Calculated properties

Within r2SCAN shifted to the HSE06 gap, Pb₄Pt₂Sb₂O₁₃ [Imm2, #44] is found to have a theoretical offset of the absorption onset above the band gap of 0.89 eV, a threshold energy for direct absorption of 10 per micrometer of 2.86 eV, a direct absorption coefficient at 589 nm of 0.50 per μm and an ideal PCE at 0.5 μm absorber thickness (direct transitions only) of 14.2 %.
Within r2SCAN meta-GGA, ZnPt₂RhO₆ (zinc platinum rhodium oxide) [Cmmm, #65] is found to have a zz component of the Zn electric-field-gradient tensor in its principal axis system of 6.99 ×10²¹ V/m², a Zn quadrupolar asymmetry parameter ηQ of 0.39, an abs(CQ) for Zn of 20.6 MHz, a highest NQR transition frequency for Zn of 6.02 MHz, a zz component of the Rh electric-field-gradient tensor in its principal axis system of 7.78 ×10²¹ V/m² and a Rh quadrupolar asymmetry parameter ηQ of 0.44.